Q: What does TM give for Ga4NP2Sb [No. 156] ([1-100] axis strained uniaxially by -2%)?
A: The calculated band gap is 0.00 eV.

Task: estimate the DFT (LDA) result for Mg7S3SeTe3 [No. 160].
Answer: calculated band gap 1.03 eV

Q: What does DFT-HSE06 give for Mo2BSi [No. 194]?
A: The calculated band gap is 0.00 eV.

Task: estimate the DFT-HSE06 result for Sr4Bi2O [No. 107].
Answer: calculated band gap 1.45 eV

Q: What does rev-vdW-DF2 give for SrCa3P2 [No. 166]?
A: The calculated band gap is 0.00 eV.

Q: What does HSEsol give for NaLi2BN2 [I4/mmm]?
A: The calculated band gap is 3.39 eV.

Task: estimate the LAK result for Ca2PdIn [No. 123].
Answer: calculated band gap 0.00 eV

Task: estimate the DFT-HSE06 result for SrLaNi2Sb2 [No. 164].
Answer: calculated band gap 0.00 eV